Formula	Case	Method	ΔE_mix vs. isostructural 2D Hf2ZrS6 and 2D Hf2ZrSe6 [meV/atom]
Hf4Zr2Se7S5	sheet	PBEsol	-1.303